We ran r2SCAN meta-GGA on PRuV in P2₁/m and found that its V 3d contribution to N(EF) in states per eV per V atom is 0.77, its Ru 4d contribution to N(EF) in states per eV per Ru atom is 0.35 and its P 3p contribution to N(EF) in states per eV per P atom is 0.083.